Simulation summary

Calculations on a (100)-oriented Zr3CoGe2 surface (Pnma, orthorhombic) (16.0 Å thick film) with PBEsol yield a DOS within ~0.2 eV of E_F of 0.750 states/eV per atom. With r²SCAN, we obtain for a (0001)-oriented Pd3Ni surface (P6_3/mmc, hexagonal) (8.8 Å thick film) a work function φ of 4.97 eV. With TPSS, we obtain for a (010)-oriented ordered Mg0.5Cd0.5S surface (Pna2_1, orthorhombic) (12.2 Å thick film) a calculated E_gap of 2.71 eV. Calculations on NbV3Au2 (Amm2) with TPSS yield a DOS within ~0.4 eV of E_F of 0.847 states/eV per atom. Calculations on CaMgTeSO8 (P3m1) with r²SCAN (remark: doubtful) yield a harmonic average of the effective mass of holes over crystal directions of 4.257 m_e. With PBEsol, we obtain for a (11-20)-oriented ordered SrZnGe0.5Sn0.5 surface (P-6m2, hexagonal) (4.5 Å thick film) a surface energy σ of 0.85 J m-2. Calculations on a (110)-oriented Hf3Mn2Ag surface (P4/mmm, tetragonal) (6.6 Å thick film) with r²SCAN (remark: doubtful) yield a work function φ of 4.15 eV. With PBEsol+D3, we obtain for InGaAl4Sb6 (Cm, monoclinic) (remark: doubtful: it includes the strain energy of another functional's geometry) an E_form of -0.10 eV per atom.